Simulation summary

As measured, RbBiGeS4 (monoclinic) has a band gap of 2.23 eV. At the HSE level, RbBiGeS4 (P21/c) (on the r2SCAN+rVV10 structure) shows a computed bandgap of 2.59 eV.
At the rev-vdW-DF2 level, filled skutterudite PrFe4P12 shows a shear modulus (isotropic average) of 120 GPa, a Young's modulus of a randomly oriented polycrystal of 288 GPa, a ν_iso of 0.198, a C11 of 331 GPa, a C12 of 73.4 GPa and a C13 of 73.4 GPa.